Computed values

rhombohedral Ti4VCN4 (R3m) was studied in PET-OMat-S (machine-learned potential), where its E_f equals -1.49 eV atom⁻¹.

Within LDA, alpha′-CoFe (remark: doubtful: it includes the strain energy of another functional's geometry) is found to have an E_f of 0.01 eV atom⁻¹.

Within rev-vdW-DF2, rhombohedral Sn2Si3C4Ge (R3m) is found to have an E_f of 0.25 eV atom⁻¹.

Within WC, cubic chromium aluminum sulfide (Cr4AlS8) (F-43m) (remark: doubtful: it includes the strain energy of another functional's geometry) is found to have an E_f of -0.87 eV atom⁻¹.